First-principles data

formula	system	functional	remark	Bader charge of F (ground state) [e]	Bader charge of F (with the core hole, counting its charge) [e]
amorphous HfO2 surface with F at an areal density of 6.7 atoms/nm²	surface F atom (bonded to Hf; accepting an H bond from O; 0.7 Å below the adsorbate-free surface's top heavy atom; one of 2 alike) beside intact adsorbed HCOOH, adsorbed at an areal density of 0.84/nm²	r²SCAN on r²SCAN+rVV10 geometries	one small patch, and a learned potential made the glass; the surface is metastable, as it has a lower form; at best metastable, as a reacted form is lower; a bond of the surface opens	-0.73	0.02